DFT results

r²SCAN+rVV10 gives Y8GeTe4Se3 (No. 166) an interband ε2 (3 eV) of 5.2 and an interband ε2 (5 eV) of 8.6.
r²SCAN+rVV10 shifted to the HSE06 gap predicts that PbHgS2 (No. 166) has a refractive index at long wavelengths of 2.55, an electronic permittivity of 6.52, a refractive index at 589 nm of 2.83, a birefringence at long wavelengths of 0.497, a birefringence at 589 nm of 0.629 and an onset of direct absorption at 1 per μm of 2.72 eV.
r²SCAN gives TaRh6Pt5 (No. 65) a reflectance (450 nm) of 67 %, a reflectance (550 nm) of 67 %, a reflectance (633 nm) of 72 % and a reflectance (650 nm) of 72 %.
r²SCAN gives Pd7SnBi2As2 (No. 139) an absorption of a small sphere in water (400 to 700 nm) of 16 μm²/μm³ and an absorption of a small sphere in water (700 to 1350 nm) of 3.3 μm²/μm³.